Computed values

formula & space group & system & theory & remark & result \\
\hline
SnMg$_2$SiAs$_4$ & I-4 & - & PET-OMAD-S (machine-learned potential) & - & Hill shear modulus 22.32 GPa; isotropic Young's modulus in the Voigt–Reuss–Hill (VRH) scheme 58.91 GPa; maximum zone-centre phonon frequency ω$_{max}$ of the modelled cell 374.4 1/cm; excess enthalpy over a mechanical mixture of I-42d MgSiAs$_2$ and I-42d MgSnAs$_2$ 1.632 meV/atom; Poisson's ratio (Hill) 0.320; polycrystalline longitudinal elastic wave velocity v$_l$ 4.562 km s⁻¹ \\
cesium sodium iron chloride double perovskite & Fm-3m & (110) surface plane, 14.5 Å film & r2SCAN+rVV10 & doubtful: it includes the strain energy of another functional's geometry & surface energy per unit area 0.32 J m-2 \\
ZrSi$_3$O$_8$ & Cmmm & neutral Si vacancy (site 2 of 2), 24-atom cell & hybrid DFT (HSE06) & doubtful: a hybrid seldom loses a moment, so this one has probably kept a false state from its start & computed largest eigenvalue gap in the neighborhood of the Fermi level 4.026 eV; computed HOMO-LUMO gap 0.674 eV; total spin moment per cell 0.000 μ_B; maximum spin magnetic moment on a single atom 0.726 μ_B \\
PbCuAsO$_4$ & P-1 & (001) surface plane, 15.0 Å film & DFT-PBEsol & - & ionization potential 6.50 eV \\
3R-LiTiS2 & R-3m & Br substituting for S, 3.12% Br & DFT (r2SCAN) & - & electronic density of states near the Fermi level (within about 0.4 eV) 0.516 states/eV per atom \\
InSc$_4$N$_3$ & P6$_3$/mmc & - & DFT (LDA) & - & electronic density of states near the Fermi level (within about 0.4 eV) 0.274 states/eV per atom \\
MgCa$_5$Te$_5$S & Cm & - & SG4 & - & hole conductivity effective mass (directional harmonic mean) 0.378 m0 \\
Mg2MnGaN4 & Pmn21 & (010) surface, 11.4 Å film & DFT-PBEsol & - & maximum spin magnetic moment on a single atom 1.554 μ_B \\
SnPd$_5$Y & P4/mmm & - & hybrid DFT (HSE06) & - & K$_0$ 131 GPa \\
Zr$_3$Y & P6$_3$/mmc & (10-10) surface plane, 11.4 Å film & DFT-PBEsol & - & work function Φ 3.39 eV \\
Ni6GeTe2 & I4mm & (100) surface, 7.4 Å film & SevenNet-l3i5 (machine-learned potential) & - & surface energy per unit area 0.80 J m-2 \\
Ru$_2$BaBP & I4mm & - & PET-OMAD-S (machine-learned potential) & - & volume 18.3 Å^3/atom \\
Zn$_4$HgSTe$_4$ & Imm2 & (100) surface plane, 8.5 Å film & hybrid DFT (HSE06) & - & ionization potential 5.90 eV \\
Co$_3$FeSc$_4$ & - & slab cut parallel to the (100) plane, about 9 Å thick ({110} on the underlying cubic axes), with Ir for the outermost Co & DFT (r2SCAN) & - & electronic density of states near the Fermi level (within about 0.2 eV) 0.709 states/eV per atom; near-E$_F$ spin polarization -35.58 %; maximum spin magnetic moment on a single atom 2.435 μ_B \\
RhMo$_2$V$_3$ & P4/mmm & (110) surface plane, 8.6 Å film & HSE12 & doubtful: the k-mesh, or the interpolation on it, may be too coarse & work function Φ 4.53 eV \\
GaInZn$_2$Sr & I4mm & (100) surface plane, 4.4 Å film & DFT (LDA) & doubtful: it includes the strain energy of another functional's geometry & surface energy per unit area 1.09 J m-2 \\
InPt$_2$ScSr & I-4m2 & Mg-for-In substitution, 1 in 5 & hybrid DFT (HSE06) & - & electronic density of states near the Fermi level (within about 0.4 eV) 0.481 states/eV per atom \\
Sn$_5$Si$_3$C$_4$Ge$_4$ & Cm & - & PET-MAD-S 1.6 (machine-learned potential) & - & volume 19.0 Å^3/atom \\
Y$_6$Sb$_5$Se & C2/m & neutral Y vacancy (site 2 of 2), 36-atom cell, from the pure elements & DFT (LDA) & doubtful: it includes the strain energy of another functional's geometry & defect formation energy 3.99 eV \\
Ga3N2P & C2 & (100) surface, 15.2 Å film & WC & - & electron affinity 4.43 eV \\
Pb3Sn2S4Se & I4mm & - & HISS+SOC & doubtful: the gap is so narrow that the bands may be crossed or inverted & computed VBM–CBM gap 0.04 eV \\
Pd$_6$Ba$_2$SiAs & R-3m & - & DFT (LDA) & - & computed VBM–CBM gap 0.00 eV \\
AlAg$_6$ & R-3 & (0001) surface plane, 9.3 Å film & HISS & - & computed VBM–CBM gap 0.00 eV \\
SnHf$_3$Se$_6$Te$_2$ & - & As-for-Te substitution (next to 3 Hf) in a sheet, 1 in 6 & DFT-PBEsol & - & energy of substitution 1.09 eV \\
Sn$_2$Cu$_3$Pd$_4$ & C2/m & neutral Sn vacancy, 36-atom cell & hybrid DFT (HSE06) & - & electronic density of states near the Fermi level (within about 0.4 eV) 0.252 states/eV per atom \\
In$_2$Ta$_3$Se$_6$ & R32 & (10-11) surface plane, 5.0 Å film & hybrid DFT (HSE06) & doubtful: it includes the strain energy of another functional's geometry & surface energy per unit area 0.74 J m-2 \\
Pt$_5$TiP & P4/mmm & Cl-for-P substitution, 1 in 4 & DFT-PBEsol & - & electronic density of states near the Fermi level (within about 0.4 eV) 0.526 states/eV per atom \\
hexagonal-diamond Ge & P63/mmc & Se substituting for Ge, 1 in 48 & DFT-PBEsol & - & lattice parameter a 4.016 Å; c lattice constant 6.603 Å; average nearest-neighbor distance at the 4-coordinate dopant site 2.620 Å; ΔV$_{atom}$/V$_{atom}$ 0.767 % \\
Mg3La2Zn3 & R3m & (11-20) surface, 12.5 Å film & DFT-PBEsol & - & surface energy per unit area 0.99 J m-2 \\
Co$_3$Nb$_2$Ge & P6$_3$/mmc & - & PET-OMat-S (machine-learned potential) & - & volume 13.3 Å^3/atom \\
Cs2HOCl & P21/m & (010) surface, 9.3 Å film & WC & doubtful: it includes the strain energy of another functional's geometry & surface energy per unit area 0.15 J m-2 \\
InPS$_2$Se$_2$ & C2 & - & HSE12s & - & computed minimum direct energy gap 3.013 eV \\